DFT results

| Compound | Symmetry | Functional | Remark | Energy relative to the rocksalt structure [meV/atom] |
|---|---|---|---|---|
| TlI-type AgCl | - | PBEsol | - | 16.22 |
| ScN | P-6m2 | PBE | - | 516.8 |
| h-MgO | P63/mmc | LDA | - | 88.46 |
| GeTe | P6_3/mmc | rev-vdW-DF2 | - | 56.29 |
| wurtzite LiF | P6_3mc | PBEsol | - | 23.67 |
| CdTe | I4/mmm | PBE | - | 1.48 |
| GeSe | Ibam | SCAN | doubtful: it includes the strain energy of another functional's geometry | 85.90 |